| formula | space group | case | functional | result |
|---|---|---|---|---|
| tetragonal Y2BiO2 | I4/mmm, no. 139 | - | PBEsol | density of states within about 0.4 eV of the Fermi energy 0.121 states/eV per atom |
| cubic CrIr3 | Pm-3m, no. 221 | - | LDA | density of states within about 0.4 eV of the Fermi energy 0.785 states/eV per atom; electron spin polarization in an energy window around EF 28.18 %; maximum local spin moment 1.242 μ_B; MAE (positive for easy axis) 0.000 meV atom⁻¹; MAE per unit volume (positive for easy-axis anisotropy) 0.000 MJ/m³; μ_orb of the most magnetic element 0.036 μ_B |
| NbCo4Cu | F-43m | - | WC | volume per atom 12 Å³ per atom |
| hexagonal InSnCu2 | P-6m2, no. 187 | (1,1) superlattice | HSE06 | formation enthalpy 0.0 eV per atom |
| HfTiCo2B6 | Amm2 | 1 + 1 superlattice | r2SCAN | average distance from Hf to its 12 nearest neighbors 2.431 Å |
| nickel dioxide (NiO2) | - | isolated sheet, untwisted bilayer, O over a subsurface O site of the other layer | HSE06+D3 | computed band gap Eg 2.9 eV |
| NbS2H | - | sheet, two layers, turned 180°, S over Nb | HSE06+D3 | VBM depth below vacuum 6.8 eV |
| MgAsP | I212121 | 1 + 1 superlattice | HSEsol | direction-averaged hole mass mh (harmonic mean) 0.325 m0 |
| tetragonal PrSCl | P4/nmm, no. 129 | - | LDA+U+SOC | net spin moment 0.6 μ_B/atom |
| monoclinic Na2NbCl2Br4 | C2/m, no. 12 | - | PBEsol+DMFT | computed band gap Eg 0.0 eV |
| Co4Pt2Cu3Ni3 | Pmc21 | 2 + 2 superlattice | PBEsol | net spin moment 0.8 μ_B/atom |
| orthorhombic CsAg2I2Br | Cmcm, no. 63 | - | SevenNet-l3i5 (machine-learned potential) | polycrystalline shear modulus in the Voigt-Reuss-Hill approximation 3.38 GPa; modulus of elasticity (Hill average) 8.64 GPa; frequency of the highest optical mode at Γ in the computed cell 142.8 1/cm; VRH Poisson's ratio 0.277; longitudinal acoustic velocity (polycrystalline average) 1.577 km s⁻¹; transverse sound velocity vt of the polycrystalline aggregate 0.876 km s⁻¹ |